Simulation summary

According to ωB97M-V/SMD//B3LYP-D4, the aqueous cleavage of the As-O bond of As(OH)2-OAs(OH)2 (a cluster model of the native oxide of a III-V compound of As) by HCl (3 further explicit waters, etchant at 1 mol/L, its parts already together, direct path with no adduct) (remark: this method missed its lab check) has a ΔG of the reactant complex vs. separated reactants (25 °C) of 13.0 kJ/mol, a G(TS) − G(separated reactants) at 25 °C for forming As-Cl, breaking As-O and transferring H of 52.2 kJ/mol and a Gibbs free energy of the product complex relative to the separated reactants at 25 °C of 9.6 kJ/mol.
According to DLPNO-CCSD(T)/CBS//B3LYP-D4 plus ωB97M-V/SMD solvation, Si-O scission by HF with HCl (aqueous, SiO2 modeled as the cluster Si(OH)F2-OSiH3) (3 further explicit waters, etchant at 1 mol/L, its parts already together, associative path) (remark: this method missed its lab check) has a ΔG of the reactant complex vs. separated reactants (25 °C) of 21.0 kJ/mol, a free energy of TS1 (Si–F formation with H transfer) relative to the isolated reactants at 25 °C of 50.3 kJ/mol, a Gibbs energy of the addition intermediate at 25 °C measured from the isolated reactants of 27.2 kJ/mol, a G(TS2) − G(separated reactants) for Si–O bond breaking with H transfer at 25 °C of 36.2 kJ/mol and a Gibbs free energy of the product complex relative to the separated reactants at 25 °C of 12.3 kJ/mol.
At the PBE0-D3(BJ)/SMD//B3LYP-D4 level, the aqueous oxidation of the Si-Si bond of SiH2(OH)-Si(SiH3)2GeH3 (a cluster model of SiGe) by HO2⁻ (3 further explicit waters, etchant at 1 mol/L, multistep oxidation) (remark: this method missed its lab check) shows a ΔG of the reactant complex vs. separated reactants (25 °C) of -11.3 kJ/mol, a Gibbs free energy change at 25 °C from the separated reactants to transition state 1 (Si-O bond-forming step) of 22.9 kJ/mol, a Gibbs energy of the addition intermediate at 25 °C measured from the isolated reactants of 5.8 kJ/mol, a Gibbs free energy change from the separate reactants to transition state 2 (Si–O bond formation, Si–Si and O–O bond rupture, H transfer) at 25 °C of 2.5 kJ/mol and a Gibbs free energy of the product complex relative to the separated reactants at 25 °C of -489.3 kJ/mol.
According to PBE0-D3(BJ)/SMD//B3LYP-D4, the aqueous cleavage of the Si-N bond of Si(OH)3-NHSiH3 (a cluster model of silicon nitride) by HF with H3PO4 (3 further explicit waters, etchant at 1 mol/L, its parts already together, associative path) (remark: this method missed its lab check) has a ΔG of the reactant complex vs. separated reactants (25 °C) of 14.7 kJ/mol, a Gibbs free energy change at 25 °C from the separated reactants to transition state 1 (Si-F bond-forming step) of 43.1 kJ/mol, a Gibbs energy of the addition intermediate at 25 °C measured from the isolated reactants of -7.1 kJ/mol and a Gibbs free energy of the product complex relative to the separated reactants at 25 °C of -52.7 kJ/mol.
According to PBE0-D3(BJ)/SMD//B3LYP-D4, the attack of aqueous F⁻ that breaks the Si–Si bond of the SiGe cluster model SiH(GeH3)(SiH3)-SiH3 (3 further explicit waters, etchant at 1 mol/L, associative path) (remark: this method missed its lab check) has a ΔG of the reactant complex vs. separated reactants (25 °C) of 35.9 kJ/mol, a Gibbs free energy change at 25 °C from the separated reactants to transition state 1 (Si-F bond-forming step) of 61.4 kJ/mol, a free-energy difference at 25 °C (first intermediate, an adduct, minus separated reactants) of 55.0 kJ/mol, a ΔG of the second intermediate vs. separated reactants (bond broken, new group bound to the center, 25 °C) of 116.0 kJ/mol, a TS3 free energy relative to the reactants at infinite separation (Si-O bond-forming step with H transfer, T = 25 °C) of 121.4 kJ/mol and a Gibbs free energy of the product complex relative to the separated reactants at 25 °C of 5.1 kJ/mol.
At the DLPNO-CCSD(T)/CBS//B3LYP-D4 plus ωB97M-V/SMD solvation level, the aqueous oxidation of the Si-Si bond of SiH3-SiH3 (a cluster model of silicon) by H2O2 with F⁻ (3 further explicit waters, etchant at 1 mol/L, its parts already together, multistep oxidation) (remark: this method missed its lab check) shows a ΔG of the reactant complex vs. separated reactants (25 °C) of 26.0 kJ/mol, a ΔG_TS1 vs. isolated reactants (Si–O bond making plus 2 H transfers, T = 25 °C) of 79.9 kJ/mol, a Gibbs energy of the addition intermediate at 25 °C measured from the isolated reactants of 74.8 kJ/mol, a Gibbs free energy change from the separate reactants to transition state 2 (Si–O bond formation, Si–Si and O–O bond rupture, H transfer) at 25 °C of 98.8 kJ/mol and a Gibbs free energy of the product complex relative to the separated reactants at 25 °C of -494.9 kJ/mol.
At the r²SCAN-D4/SMD//B3LYP-D4 level, the aqueous cleavage of the Si-O bond of Si(CH3)3-OSi(OH)3 (a cluster model of a silylated oxide or low-k film) by H3PO4 with H3O⁺ (3 further explicit waters, etchant at 1 mol/L, its parts already together, direct path with no adduct) (remark: this method missed its lab check) shows a ΔG of the reactant complex vs. separated reactants (25 °C) of 12.0 kJ/mol, a Gibbs energy of activation Δ‡G at 25 °C referenced to the separated reactants (Si–O bond making and breaking, 2 hydrogen transfers) of 99.3 kJ/mol and a Gibbs free energy of the product complex relative to the separated reactants at 25 °C of 3.6 kJ/mol.
According to ωB97M-V/C-PCM//B3LYP-D4, Ge–Si bond cleavage in GeH(SiH3)2-SiH3 (a cluster model of SiGe) by OH⁻ in aqueous solution (3 further explicit waters, etchant at 1 mol/L, direct path with no adduct) (remark: this method missed its lab check) has a ΔG of the reactant complex vs. separated reactants (25 °C) of 39.1 kJ/mol, a G_rel of the intermediate after bond scission and attachment of a new group to the center (25 °C, reference: separated reactants) of 108.8 kJ/mol, a G_rel of the 2nd TS (H transfer, 25 °C, reference: reactants at infinite separation) of 122.9 kJ/mol and a Gibbs free energy of the product complex relative to the separated reactants at 25 °C of 39.3 kJ/mol.
At the ωB97M-V/SMD//B3LYP-D4 level, aqueous-phase B–F bond cleavage in [B(OH)F2-F]⁻ by H2O with assistance from HF (3 further explicit waters, etchant at 1 mol/L, dissociative path) (remark: this method missed its lab check) shows a ΔG of the reactant complex vs. separated reactants (25 °C) of 20.0 kJ/mol, a Gibbs energy of the first transition state relative to the separated reactants (B-F breaks and H transfer, 25 °C) of 76.1 kJ/mol, a free energy of the bond-cleaved intermediate (no replacement group bound) with respect to the isolated reactants at 25 °C of 73.3 kJ/mol and a Gibbs free energy of the product complex relative to the separated reactants at 25 °C of 39.0 kJ/mol.
According to PBE0-D3(BJ)/SMD//B3LYP-D4, Si-Si bond oxidation by H2SO5 in water (silicon cluster model Si(SiH3)2(OH)-SiH3) (3 further explicit waters, etchant at 1 mol/L, its parts already together, multistep oxidation) (remark: this method missed its lab check) has a ΔG of the reactant complex vs. separated reactants (25 °C) of 10.2 kJ/mol, a free energy of TS1 (Si–O formation with H transfer) relative to the isolated reactants at 25 °C of 77.4 kJ/mol, a Gibbs energy of the addition intermediate at 25 °C measured from the isolated reactants of 75.0 kJ/mol, a Gibbs free energy change from the separate reactants to transition state 2 (Si–O bond formation, Si–Si and O–O bond rupture, H transfer) at 25 °C of 85.3 kJ/mol and a Gibbs free energy of the product complex relative to the separated reactants at 25 °C of -488.5 kJ/mol.
According to ωB97M-V/SMD//B3LYP-D4, the bond-cleaving attack of water, assisted by F⁻, on the Si–N bond of the Si3N4 cluster model Si(OH)3-NH2 in the aqueous phase (3 further explicit waters, etchant at 1 mol/L, associative path) (remark: this method missed its lab check) has a ΔG of the reactant complex vs. separated reactants (25 °C) of 12.2 kJ/mol, a Gibbs free energy change at 25 °C from the separated reactants to transition state 1 (Si-O bond-forming step) of 54.7 kJ/mol, a Gibbs energy of the addition intermediate at 25 °C measured from the isolated reactants of 51.0 kJ/mol, a G(TS2) − G(separated reactants) for Si–N bond breaking with H transfer at 25 °C of 58.3 kJ/mol and a Gibbs free energy of the product complex relative to the separated reactants at 25 °C of -34.8 kJ/mol.
According to ωB97M-V/SMD//B3LYP-D4, the acid hydrolysis of the Si–F bond in Si(SiH3)3–F (a cluster model of halogen-etched silicon) by H3O⁺ in aqueous solution (1 further explicit water, etchant at 1 mol/L, direct path with no adduct) (remark: this method missed its lab check; with so few waters the separated reactants lie too high, so the etchant seems too reactive) has a ΔG of the reactant complex vs. separated reactants (25 °C) of 33.8 kJ/mol and a Gibbs free energy of the product complex relative to the separated reactants at 25 °C of 77.6 kJ/mol.